According to vdW-DF, neutral antisite Hg on the Zn sublattice (HgZn) (site 1 of 4) in HgZn4Te5 (space group Cm, monoclinic) (relative to the pure elements, supercell of 30 atoms) (remark: doubtful: it includes the strain energy of another functional's geometry) has a formation energy of 0.9 eV. At the LDA level, a neutral C-site vacancy (VC) in Hf2Ti2CN3 (space group R3m, rhombohedral) (32-atom host supercell) shows a density of states within about 0.4 eV of the Fermi level of 0.353 states/eV per atom. According to r2SCAN, a 2D slab of MoSSe (space group P-3m1, trigonal) (1 monolayer) (remark: doubtful) has an ionization potential of 6.2 eV. According to PBE+D3(BJ), a 2D slab of VSnS4 (space group P2/m, monoclinic) (3-layer-thick film) has a mean distance to the nearest neighbour of 2.396 Å, a height between the outermost atoms of 13.88 Å and a mean spacing of the layers of 5.485 Å. At the PBE level, Mn substituting for Zn in MgCdZnO3 (space group P3m1) (1 in 4) shows a net spin moment of the cell of 4.959 μB and a largest spin moment on one atom of 4.372 μB. According to r2SCAN, a neutral Pb-site vacancy (VPb) in PbSnSSe (space group Pmm2, orthorhombic) (relative to the pure elements, supercell of 32 atoms) (remark: doubtful) has a formation energy of 1.5 eV. At the MACE-MPA-0 (machine-learned potential) level, a substitutional In impurity at the Ge site (InGe) (site 2 of 2) in GeSi4 (space group Cm, monoclinic) (on 1 of 6 sublattice sites) shows a substitution energy of 1.0 eV. According to LDA, a 2D slab of BiSb3Te6 (space group Cm, monoclinic) (1 monolayer) has an electron affinity of 4.5 eV.